Simulation summary

crystal, symmetry, case, method, remark, result
CuCdAlO3, Cm, -, optB88-vdW, doubtful: it includes the strain energy of another functional's geometry, E_form -1.91 eV/atom
Ti6ZnBi2, "P-62m, no. 189", on the lattice of Zr6ZnBi2, AM05, -, density of states N(E) averaged over approximately EF ± 0.2 eV 0.942 states/eV per atom
Hf2TiSe6, "C2/m, no. 12", -, rev-vdW-DF2, -, E_form -1.26 eV/atom
K3MgZn2Sb3O12, C2, -, DFT (PBEsol), -, me* 0.50 m0